Task: estimate the r2SCAN+rVV10 shifted to the HSE06 gap result for C2H4ONF (space group No. 2).
Answer: refractive index at long wavelengths 1.56, electronic permittivity 2.43, refractive index at 589 nm 1.57, birefringence at long wavelengths 0.238, birefringence at 589 nm 0.252 and Abbe number 57

Task: estimate the r2SCAN shifted to the HSE06 gap result for ordered Na0.625Li0.375Br (space group No. 166).
Answer: refractive index at long wavelengths 1.73, electronic permittivity 2.98, refractive index at 589 nm 1.75, birefringence at long wavelengths 0.001, birefringence at 589 nm 0.001 and Abbe number 36

Task: estimate the r2SCAN shifted to the HSE06 gap result for monoclinic Ba2BiTaO6.
Answer: refractive index at long wavelengths 2.20, electronic permittivity 4.83, refractive index at 589 nm 2.27, birefringence at long wavelengths 0.017, birefringence at 589 nm 0.015 and Abbe number 21

Task: estimate the r2SCAN+rVV10 shifted to the HSE06 gap result for silicon diselenide (space group No. 140).
Answer: refractive index at long wavelengths 2.22, electronic permittivity 4.94, refractive index at 589 nm 2.32, birefringence at long wavelengths 0.301, birefringence at 589 nm 0.342 and onset of direct absorption at 1 per μm 3.72 eV

Task: estimate the r2SCAN shifted to the HSE06 gap result for RbKAgF6 (space group No. 8).
Answer: refractive index at long wavelengths 1.77, electronic permittivity 3.13, refractive index at 589 nm 1.89, birefringence at long wavelengths 0.146, birefringence at 589 nm 0.279 and onset of direct absorption at 1 per μm 2.47 eV

Q: What does r2SCAN shifted to the HSE06 gap give for beryllium oxide (space group No. 87)?
A: The refractive index at long wavelengths is 1.61, the electronic permittivity is 2.58, the refractive index at 589 nm is 1.62, the birefringence at long wavelengths is 0.000, the birefringence at 589 nm is 0.000 and the Abbe number is 100.
Experiment gives BeO (P63mc) a refractive index of 1.71 (average index), an electronic permittivity of 2.95 (square of refractive index) and a size of the birefringence of 0.014 (single crystal).

Task: estimate the r2SCAN+rVV10 shifted to the HSE06 gap result for SrRe2O8 (space group P-3m1).
Answer: refractive index at long wavelengths 1.89, electronic permittivity 3.59, refractive index at 589 nm 1.94, birefringence at long wavelengths 0.005, birefringence at 589 nm 0.007 and Abbe number 31

Task: estimate the r2SCAN shifted to the HSE06 gap result for FeMo2Se4 (space group P-1).
Answer: refractive index at long wavelengths 3.95, electronic permittivity 15.6, refractive index at 589 nm 4.44, birefringence at long wavelengths 0.375, birefringence at 589 nm 1.007 and onset of direct absorption at 1 per μm 0.98 eV